With revTPSS, we obtain for rhombohedral RhPdO₂ [R-3m] (uniaxial [11-20] strain of -1%) a density of states within about 0.2 eV of the Fermi level of 0.150 states/eV per atom and a mean Fermi velocity of 5.826 10⁵ m/s.

With rev-vdW-DF2, we obtain for trigonal Ga₂Al₂N₃P [P3m1] (+0.8% isotropic strain within the (0001) plane) a density of states within about 0.2 eV of the Fermi level of 0.048 states/eV per atom, an energy relative to the unstrained cell of 1.620 meV/atom and a mean in-plane stress, positive in tension of 2.397 GPa.

Calculations on orthorhombic V₂Nb₂CN₃ [Amm2] with GGA-PBEsol yield a density of states within about 0.2 eV of the Fermi level of 0.510 states/eV per atom, a shear modulus (Hill average) of 205.0 GPa, a Young's modulus (Hill average) of 508.4 GPa, a Poisson's ratio (Hill average) of 0.240, a longitudinal speed of sound in a polycrystal of 9.045 km/s and a transverse speed of sound in a polycrystal of 5.291 km/s.

With GGA-PBEsol, we obtain for hexagonal Ti₄AuAsC₂ [P-6m2] (using the Ti₄AuAsN₂ cell parameters) a density of states within about 0.2 eV of the Fermi level of 0.694 states/eV per atom.

Calculations on trigonal InGa₂N₂As [P3m1] with MN15-L yield a density of states within about 0.2 eV of the Fermi level of 0.079 states/eV per atom.

With LDA, we obtain for orthorhombic MgYGaSn [Pmmm] a density of states within about 0.2 eV of the Fermi level of 0.418 states/eV per atom and a mean Fermi velocity of 6.747 10⁵ m/s.

With GGA-PBEsol, we obtain for cubic PtAg₃ [Pm-3m] ((111) biaxial strain, ε_∥ = +2%, ε_⊥ = 0) a density of states within about 0.2 eV of the Fermi level of 0.328 states/eV per atom, a mean Fermi velocity of 8.566 10⁵ m/s, an energy relative to the unstrained cell of 12.65 meV/atom and a mean in-plane stress, positive in tension of 6.023 GPa.

Calculations on hexagonal MgTiAu₂ [P6₃/mmc] (using the MgScAu₂ cell parameters) with HSE yield a density of states within about 0.2 eV of the Fermi level of 0.436 states/eV per atom.

Calculations on Ta3Nb4 [I4/mmm] with WC yield a density of states within about 0.2 eV of the Fermi level of 1.515 states/eV per atom.

With PBEsol+D3(BJ), we obtain for BaAuIn3 [I4mm] (-2% biaxial strain in the (110) plane) a density of states within about 0.2 eV of the Fermi level of 0.411 states/eV per atom.

Calculations on tetragonal Mg₆LaHf [P4/mmm] with TPSS yield a density of states within about 0.2 eV of the Fermi level of 0.542 states/eV per atom.

With PBEsol+SOC, we obtain for Mn2CoGa [P4mm] (on the lattice of Mn2CoAl) a density of states within about 0.2 eV of the Fermi level of 0.923 states/eV per atom, a largest spin moment on one atom of 2.905 μB and a largest orbital moment on one atom, in size of 0.043 μB.

Calculations on monoclinic Sc₄SbTe₄ [C2/m] (uniaxial [001] strain of -2%) with N12 yield a density of states within about 0.2 eV of the Fermi level of 0.321 states/eV per atom, an energy relative to the unstrained cell of 2.088 meV/atom and a uniaxial stress, positive in tension of -1.225 GPa.

With vdW-DF2, we obtain for trigonal ZrWSe₂Te₂ [P3m1] a density of states within about 0.2 eV of the Fermi level of 0.394 states/eV per atom.

Calculations on PdPt2Pb2 [R-3m] with r²SCAN yield a density of states within about 0.2 eV of the Fermi level of 0.526 states/eV per atom.

Calculations on rhombohedral W₂Nb₅ [R-3m] with HSE yield a density of states within about 0.2 eV of the Fermi level of 0.891 states/eV per atom.

With SCAN+rVV10, we obtain for LaOsSi3 [I4mm] (-3% biaxial strain in the (001) plane, other dimensions held) a density of states within about 0.2 eV of the Fermi level of 0.342 states/eV per atom, an energy relative to the unstrained cell of 32.38 meV/atom and a mean in-plane stress, positive in tension of -10.21 GPa.

Calculations on Ti5Ni3 [P4/mmm] (on the lattice of Ti5Ir3) with GGA-PBEsol yield a density of states within about 0.2 eV of the Fermi level of 1.142 states/eV per atom.

Calculations on MgPd5Te [P4/mmm] with vdW-DF-cx yield a density of states within about 0.2 eV of the Fermi level of 0.285 states/eV per atom.

Calculations on orthorhombic InGa₃PSb₃ [Amm2] (using the InGa₃PAs₃ cell parameters) with TASK yield a density of states within about 0.2 eV of the Fermi level of 0.013 states/eV per atom.

Calculations on rhombohedral SrNiBr₆ [R-3m] (using the RaNiBr₆ cell parameters) with MVS yield a density of states within about 0.2 eV of the Fermi level of 0.438 states/eV per atom.

Calculations on RbMnSe2 [I-4m2] with AM05 yield a density of states within about 0.2 eV of the Fermi level of 0.488 states/eV per atom, a mean Fermi velocity of 3.097 10⁵ m/s, a spin polarisation near the Fermi level of 99.99 % and a largest spin moment on one atom of 3.663 μB.

With revTPSS, we obtain for MoNi [Pmma] (+4.5% shear strain between [001] and [100]) a density of states within about 0.2 eV of the Fermi level of 0.890 states/eV per atom and a mean Fermi velocity of 3.239 10⁵ m/s.

With r²SCAN+rVV10, we obtain for Mn3Ga2Al [Cmmm] (+1.5% shear strain between [010] and [001]) a density of states within about 0.2 eV of the Fermi level of 0.443 states/eV per atom, a spin polarisation near the Fermi level of -34.06 %, a largest spin moment on one atom of 2.968 μB, an energy relative to the unstrained cell of 0.929 meV/atom and a shear stress of 1.519 GPa.

Calculations on trigonal In₂GaN₂As [P3m1] with SCAN yield a density of states within about 0.2 eV of the Fermi level of 0.083 states/eV per atom.

Calculations on orthorhombic LaTiNi₂ [Amm2] (using the LaScNi₂ cell parameters) with HSE (remark: doubtful: the average over energy may be far from the value at the Fermi level itself, and can even change the other way) yield a density of states within about 0.2 eV of the Fermi level of 0.651 states/eV per atom.

With HSE, we obtain for cubic Hf₂RuRh [Fm-3m] (using the Ti₂RuRh cell parameters) a density of states within about 0.2 eV of the Fermi level of 0.569 states/eV per atom and a mean Fermi velocity of 5.302 10⁵ m/s.

With GGA-PBEsol, we obtain for orthorhombic TaMo₃ [Cmcm] a density of states within about 0.2 eV of the Fermi level of 0.492 states/eV per atom.

With r²SCAN+SOC, we obtain for trigonal Ca₂Ag₃ [P-3m1] a density of states within about 0.2 eV of the Fermi level of 0.491 states/eV per atom.

With SOGGA, we obtain for tetragonal Hf₃Ru₂Pt [P4/mmm] (using the Hf₃Ru₂Ni cell parameters) a density of states within about 0.2 eV of the Fermi level of 0.633 states/eV per atom.

With HSE, we obtain for rhombohedral Al₂RuGa₃ [R-3m] a density of states within about 0.2 eV of the Fermi level of 0.384 states/eV per atom.

Calculations on tetragonal La₂CuSiAl₆ [P4mm] with HSE (remark: doubtful) yield a density of states within about 0.2 eV of the Fermi level of 0.429 states/eV per atom.